Simulation summary

Q: What does rev-vdW-DF2 give for CuSn5O6 (space group P4mm)?
A: The enthalpy of formation is -1.29 eV atom⁻¹.

Task: estimate the SevenNet-0 (machine-learned potential) result for monoclinic HfO2 (space group P21/c).
Answer: enthalpy of formation -3.59 eV atom⁻¹
In the lab, HfO2 (P21/c) shows a formation enthalpy of -1113 kJ/mol, or -3.845 eV/atom (monoclinic, 298 K).